Computed values

TiN/o-Hf<sub>0.5</sub>Zr<sub>0.5</sub>O<sub>2</sub>/TiN stack in short circuit ((001)-oriented Pca2_1 film, N-terminated (111) electrodes), 8 cation planes thick, ordered alloy, rock-salt TiN strained to fit the film, abrupt single-domain model, polarization counted from cubic fluorite, with 1 O removed for each outermost cation at its top interface, at the bottom electrode by PBEsol with a finer k-mesh on r²SCAN+rVV10 geometries (remark: the same calculation in r2SCAN+rVV10 missed its lab check; an electrode reconstructed; includes any change in the interface's bonding) => change in the electron barrier on polarization switching (pointing away from the electrode minus toward it) -2.75 eV
short-circuited CoSi<sub>2</sub>/o-Hf<sub>0.5</sub>Zr<sub>0.5</sub>O<sub>2</sub>/CoSi<sub>2</sub> heterostructure (polar Pca2_1 phase, Si-terminated electrodes, all layers (001)-oriented), abrupt-interface monodomain model, ordered alloy, film thickness of 12 cation sheets, CoSi<sub>2</sub> in the fluorite structure epitaxially strained to the film, P vs. cubic fluorite by LDA on r²SCAN+rVV10 geometries (remark: the same calculation in r2SCAN+rVV10 missed its lab check; the electrode is strained by up to 5.1%; includes any change in the interface's bonding) => change in the electron barrier on polarization switching (pointing away from the electrode minus toward it) -0.04 eV
wurtzite-phase AlN(0001) layer between two platinum (111) contacts held at the same potential, 8 cation planes thick, fcc Pt strained to fit the film, abrupt single-domain model, with 1/3 N removed and 1/3 O added for each outermost cation at its top interface, at the top electrode by r²SCAN+rVV10 (remark: this method missed its lab check; an electrode reconstructed; includes any change in the interface's bonding) => change in the electron barrier on polarization switching (pointing away from the electrode minus toward it) 0.72 eV, effective screening length 0.024 Å
ferroelectric Pca2_1 Hf<sub>0.5</sub>Zr<sub>0.5</sub>O<sub>2</sub>(001) film sandwiched between W(110) electrodes under short-circuit conditions, 8 cation planes thick, ordered alloy, bcc W strained to fit the film, abrupt single-domain model, polarization counted from cubic fluorite, with 1/6 O added for each outermost cation at its top interface, at the bottom electrode by TASK on r²SCAN+rVV10 geometries (remark: the same calculation in r2SCAN+rVV10 missed its lab check; includes any change in the interface's bonding) => change in the electron barrier on polarization switching (pointing away from the electrode minus toward it) -0.49 eV
a shorted capacitor of polar (Pca21) ZrO2 (001) between Ti-ended TiN(111) electrodes, 8 cation planes thick, rock-salt TiN strained to fit the film, abrupt single-domain model, polarization counted from cubic fluorite, with 1 O removed for each outermost cation at its top interface, at the top electrode by PBEsol on r²SCAN+rVV10 geometries (remark: the same calculation in r2SCAN+rVV10 missed its lab check; a band edge is near the Fermi level in r2SCAN+rVV10, so carriers may spill into the film; electrons in the film probably pin an interface's barrier; includes any change in the interface's bonding) => change in the electron barrier on polarization switching (pointing away from the electrode minus toward it) 0.77 eV
TiN/o-HfO<sub>2</sub>/TiN stack in short circuit ((001)-oriented Pca2_1 film, Ti-terminated (111) electrodes), 8 cation planes thick, rock-salt TiN strained to fit the film, abrupt single-domain model, polarization counted from cubic fluorite, with 1/2 O added and 1/2 H added for each outermost cation at its top interface, at the top electrode by PBEsol on r²SCAN+rVV10 geometries (remark: the same calculation in r2SCAN+rVV10 missed its lab check; includes any change in the interface's bonding) => change in the electron barrier on polarization switching (pointing away from the electrode minus toward it) -0.07 eV
wurtzite-phase Zn<sub>0.67</sub>Mg<sub>0.33</sub>O(0001) layer between two copper (111) contacts held at the same potential, 8-cation-layer monodomain film, zigzag-chain ordering of the minority cation, abrupt interfaces, face-centered cubic copper strained to match by PBEsol with a finer k-mesh on r²SCAN+rVV10 geometries (remark: the same calculation in r2SCAN+rVV10 missed its lab check; a band edge is near the Fermi level in r2SCAN+rVV10, so carriers may spill into the film; includes any change in the interface's bonding) => change in the electron barrier on polarization switching (pointing away from the electrode minus toward it) -0.22 eV
a shorted capacitor of polar (Pca21) ZrO2 (111) between Co(0001) electrodes, 6 cation planes thick, hcp Co strained to fit the film, abrupt single-domain model, polarization counted from cubic fluorite by RPBE on r²SCAN+rVV10 geometries (remark: the same calculation in r2SCAN+rVV10 missed its lab check; an electrode reconstructed; includes any change in the interface's bonding) => change in the electron barrier on polarization switching (pointing away from the electrode minus toward it) -0.04 eV
a shorted capacitor of polar (Pca21) Hf0.5Zr0.5O2 (001) between B-ended TiB2(0001) electrodes, 8 cation planes thick, ordered alloy, AlB2-type TiB2 strained to fit the film, abrupt single-domain model, polarization counted from cubic fluorite by LDA on r²SCAN+rVV10 geometries (remark: the same calculation in r2SCAN+rVV10 missed its lab check; includes any change in the interface's bonding) => change in the electron barrier on polarization switching (pointing away from the electrode minus toward it) -0.94 eV
wurtzite-phase Al<sub>0.67</sub>Sc<sub>0.33</sub>N(0001) layer between two platinum (111) contacts held at the same potential, 8 cation planes thick, ordered alloy with zigzag chains of the rarer cation, fcc Pt strained to fit the film, single domain, with 1/3 O added for each outermost cation at its top interface, at the bottom electrode by TASK on r²SCAN+rVV10 geometries (remark: the same calculation in r2SCAN+rVV10 missed its lab check; an interface reacted; includes any change in the interface's bonding) => change in the electron barrier on polarization switching (pointing away from the electrode minus toward it) -0.59 eV
shorted thin-film capacitor of wurtzite-structured Al<sub>0.67</sub>Sc<sub>0.33</sub>N(0001) with Ti-terminated TiN(111) as top and bottom electrodes, 8 cation planes thick, ordered alloy with zigzag chains of the rarer cation, rock-salt TiN strained to fit the film, abrupt single-domain model, with Ta in place of the metal of the electrode's first plane at its top interface, at the top electrode by PBEsol on r²SCAN+rVV10 geometries (remark: the same calculation in r2SCAN+rVV10 missed its lab check; the electrode is strained by up to 5.6%; an electrode reconstructed; includes any change in the interface's bonding) => change in the electron barrier on polarization switching (pointing away from the electrode minus toward it) -0.81 eV
ferroelectric Pca2_1 Hf<sub>0.5</sub>Zr<sub>0.5</sub>O<sub>2</sub>(001) film sandwiched between Mo(110) electrodes under short-circuit conditions, 8 cation planes thick, ordered alloy, bcc Mo strained to fit the film, abrupt single-domain model, polarization counted from cubic fluorite, with Mo in place of all the outermost cations and 1 O added for each outermost cation at its top interface, at the bottom electrode by r²SCAN+rVV10 (remark: this method missed its lab check; sensitive to spin; includes any change in the interface's bonding) => change in the electron barrier on polarization switching (pointing away from the electrode minus toward it) 0.22 eV, effective screening length 0.020 Å
short-circuited Rh(001)/PbZr<sub>0.5</sub>Ti<sub>0.5</sub>O<sub>3</sub>(001)/Rh(001) capacitor with a tetragonal P4mm film, film of 17 cation planes with PbO ends, ordered alloy supercell, fcc Rh electrodes strained to match it, single polarization domain by TASK on r²SCAN+rVV10 geometries (remark: the same calculation in r2SCAN+rVV10 missed its lab check; the electrode is strained by up to 6.0%; an interface reacted; includes any change in the interface's bonding) => change in the electron barrier on polarization switching (pointing away from the electrode minus toward it) -0.06 eV
HfN/o-ZrO<sub>2</sub>/HfN stack in short circuit ((001)-oriented Pca2_1 film, N-terminated (111) electrodes), single-domain slab with 8 cation planes, rock-salt-structured HfN strained to match it, abrupt contacts, P = 0 for cubic fluorite by TASK on r²SCAN+rVV10 geometries (remark: the same calculation in r2SCAN+rVV10 missed its lab check; an electrode reconstructed; includes any change in the interface's bonding) => change in the electron barrier on polarization switching (pointing away from the electrode minus toward it) 0.04 eV
ferroelectric Pca2_1 HfO<sub>2</sub>(111) film sandwiched between Ru(0001) electrodes under short-circuit conditions, 6 cation planes thick, hcp Ru strained to fit the film, abrupt single-domain model, polarization counted from cubic fluorite, with 1/2 O removed and 1/2 F added for each outermost cation at its top interface, at the top electrode by r²SCAN+rVV10 (remark: this method missed its lab check; includes any change in the interface's bonding) => change in the electron barrier on polarization switching (pointing away from the electrode minus toward it) -0.34 eV, effective screening length -0.042 Å
ferroelectric Pca2_1 Hf<sub>0.5</sub>Zr<sub>0.5</sub>O<sub>2</sub>(001) film sandwiched between Ir(111) electrodes under short-circuit conditions, monodomain ordered-alloy ferroelectric 8 cation layers thick, fcc Ir constrained to its in-plane lattice, abrupt interfaces, polarization with respect to Fm-3m fluorite by TASK on r²SCAN+rVV10 geometries (remark: the same calculation in r2SCAN+rVV10 missed its lab check; the electrode is strained by up to 6.7%; includes any change in the interface's bonding) => change in the electron barrier on polarization switching (pointing away from the electrode minus toward it) -0.49 eV